| Crystal | Case | Theory | Remark | Result |
|---|---|---|---|---|
| clean (110) surface of tungsten | reaction [C4H3N]H* + Hf(NMe2)4 → [C4H3N]Hf(NMe2)3* + HNMe2 (Hf(NMe2)4 = tetrakis(dimethylamido)hafnium) at a full inhibitor layer of pyrrole (bound by pyrrole → C4H4N* + ½ H2; 4.7 per nm²), 1.48 nm² cell, gas at 10 Pa | transition-state theory on rev-vdW-DF2//r2SCAN+rVV10 | not checked against measurements; with estimated vibrations | EA (Arrhenius) for volatile product desorption at 250 °C 0.59 eV; log10 k in s⁻¹ for the product desorption step at 250 °C 12.6 |
| gas-phase fragmentation of the IrS anion to S⁻ and neutral Ir | - | ωB97M-V//ωB97X-D3(BJ) | not checked against measurements; includes a large, rough spin-orbit shift | dissociation energy at 0 K 3.82 eV |
| oxygen vacancy in amorphous In–Ga–O (In:Ga = 1:2) | 180-atom sample no. 1, Fermi level at the conduction band minimum, against ½O2 | DD-PBE0 | a learned potential made the glass; not checked against measurements; a lower path may be missing | sum of the lowest formation energy and the long-range migration barrier, charge +2 4.44 eV |
| Ge+Ti co-substituted Hf0.5Zr0.5O2 with the tetragonal P42/nmc structure (cation-site fractions: 6.25% Ge, 6.25% Ti) | stress-free, one quasi-random Hf14Zr14Ge2Ti2O64 cell | DFT-PBEsol | not checked against measurements; the tetragonal cell is distorted, and is tetragonal only on average | pseudocubic lattice parameter, shortest axis 5.031 angstrom; bpc (apc ≤ bpc ≤ cpc) 5.037 angstrom; longest pseudocubic axis 5.205 angstrom |